Simulation summary

PET-OMat-S (machine-learned potential) predicts that KMnAs [P4/nmm] has a shear modulus (Hill average) of 15.99 GPa, a Young's modulus (Hill average) of 35.81 GPa, a Poisson's ratio (Hill average) of 0.120, a longitudinal speed of sound in a polycrystal of 3.231 km/s, a transverse speed of sound in a polycrystal of 2.124 km/s and an elastic Debye temperature of 232.6 K.
PBE predicts that ZnCd3Se2Te2 [P3m1] has a shear modulus (Hill average) of 13.38 GPa, a Young's modulus (Hill average) of 36.14 GPa, an elastic constant C11 of 56.38 GPa, an elastic constant C12 of 33.16 GPa, an elastic constant C13 of 27.85 GPa and an elastic constant C33 of 72.58 GPa.